Simulation summary

Sc₂Se₃ (scandium(III) selenide) (#162) by r2SCAN → volumetric mass density 4.46 g/cm3, energy relative to competing phases 46 meV per atom, cohesive energy 5.05 eV per atom; vs experiment: Sc2Se3 (Fddd): cohesive energy = 4.91 eV per atom (heats of formation); Sc2Se3 (Sc2S3 type, orthorhombic, Fddd): density = 4.55 g/cm³ (298 K)
Pa₃Pt₂Cd₄ (#189) by r2SCAN → volumetric mass density 12.44 g/cm3, cohesive energy 4.26 eV per atom, electronic density of states at the Fermi level N(EF) 0.818 per eV per atom
LiMg3InTe4 (P3m1) by r2SCAN+rVV10 → volumetric mass density 4.12 g/cm3, cohesive energy 3.07 eV per atom
MgRuB (#70) by r2SCAN → volumetric mass density 5.78 g/cm3, energy relative to competing phases 23 meV per atom, cohesive energy 5.01 eV per atom, electronic density of states at the Fermi level N(EF) 0.22 per eV per atom
WTe₂ (tungsten telluride) (#187) by optB86b-vdW → volumetric mass density 8.66 g/cm3, energy relative to competing phases 60 meV per atom; vs experiment: WTe2 (orthorhombic, Pmn21): density = 9.51 g/cm³
bulk Janus 2H-molybdenum sulfide selenide by r2SCAN+rVV10 → volumetric mass density 5.95 g/cm3, cohesive energy 4.79 eV per atom
LuCoGe₃ (#65) by r2SCAN → volumetric mass density 8.67 g/cm3, cohesive energy 4.57 eV per atom, electronic density of states at the Fermi level N(EF) 0.498 per eV per atom
Bi2InS4Cl (C2/m) by optB86b-vdW → volumetric mass density 6.21 g/cm3, energy relative to competing phases -21 meV per atom